Q: What does TPSS give for SnSi5 [P3m1, #156] (under biaxial strain of -2.4% in the (0001) plane)?
A: The volume is 21.7 Å^3/atom.

Q: What does PBE+D3(BJ) give for ordered W0.5Mo0.5S0.25Se1.75 [Pm, #6] (under biaxial strain of +4.5% in the (001) plane)?
A: The volume is 20.9 Å^3/atom.